Computed values

At the r²SCAN with HSE06 band edges level, Pt2Si on AlGaN2(0001) (remark: this method failed its lab check) shows an Ec − EF at the interface of 1.55 eV and an EF − Ev at the interface of 2.63 eV.
According to r²SCAN+rVV10, In2O3 (110) (bixbyite structure) with an In (101) overlayer has a metal–substrate distance of 2.19 Å.
At the r²SCAN+rVV10 level, monolayer arsenene on RuO2(110) shows a Wad (unrelaxed) of 1.482 J/m^2, an interlayer spacing at the contact of 1.444 Å, a WF of the contact of 5.472 eV and a sheet-induced vacuum level shift of -1.202 eV.
At the r²SCAN with HSE06 band edges level, the Ca–InAlP2 (110) interface (remark: this method failed a lab check: a barrier's change between two contacts on one III–V crystal; this method failed a lab check: a barrier's change between two nitrides or other such compounds on Si or Ge) shows an Ec − EF at the interface of 0.37 eV and an EF − Ev at the interface of 1.86 eV.
At the r²SCAN+rVV10 with HSE06 band edges level, orthorhombic SiSe2 (010)/tetragonal Ba2CaWO6 (110) shows a valence band discontinuity ΔEv (positive if higher in the film) of -0.20 eV and a conduction band discontinuity ΔEc (positive if higher in the film) of -1.79 eV.
At the r2SCAN level, the V2Ga5–4H-SiC (0001) interface shows an interface energy of 1.74 J/m^2.
At the r²SCAN+rVV10 level, tetragonal WSi2 (110) on a tetragonal K2HgO2 (001) substrate (remark: this method failed a lab check: work of separation) shows a work of separation (WoS) of 0.34 J/m^2.
According to r²SCAN with HSE06 band edges, a W3Ti/a-Al2O3 stack (remark: a learned potential made the glass; doubtful) has an EF − Ev at the interface of 4.389 eV.
At the r²SCAN with HSE06 band edges level, PtBi on AlN(0001) (remark: this method failed its lab check) shows an Ec − EF at the interface of 2.85 eV and an EF − Ev at the interface of 2.76 eV.
At the r²SCAN+rVV10 level, cubic K (110) on a rhombohedral MoS2 (0001) substrate shows a minimum distance across the interface d_min of 3.05 Å and an interface dipole potential of -2.30 eV.
At the HSE06+SOC level, Ge/Si0.125Ge0.875 on Ge(001) shows a conduction band discontinuity ΔEc (positive if higher in the second layer) of 0.016 eV, a valence band discontinuity ΔEv (positive if higher in the first layer) of 0.079 eV, a computed band gap Eg of the first layer of 0.716 eV and a computed band gap Eg of the second layer of 0.811 eV.
According to r²SCAN+rVV10, orthorhombic NiSi (001) on a cubic NaCl (100) substrate has a minimum distance across the interface d_min of 2.55 Å and an interface dipole potential of 1.37 eV.
At the r²SCAN with HSE06 band edges level, the CoIn2–ZnO (0001) interface (remark: this method failed its lab check) shows an Ec − EF at the interface of -0.15 eV and an EF − Ev at the interface of 2.65 eV.
According to r²SCAN+rVV10 with HSE06 band edges, rhombohedral La4Ti3O12 (0001)/rhombohedral Te4O9 (0001) has a valence band discontinuity ΔEv (positive if higher in the film) of 0.80 eV and a conduction band discontinuity ΔEc (positive if higher in the film) of 1.67 eV.
According to r²SCAN+rVV10, cubic ThO2 (110) on an orthorhombic OsSb2 (110) substrate has a work of separation (WoS) of 0.66 J/m^2, a minimum distance across the interface d_min of 2.06 Å and an interface dipole potential of -1.61 eV.
At the r²SCAN+rVV10 level, hexagonal MoP (10-11) on a tetragonal TaRu (101) substrate shows a work of separation (WoS) of 4.42 J/m^2, a minimum distance across the interface d_min of 2.48 Å and a contact potential Vc of -0.33 eV.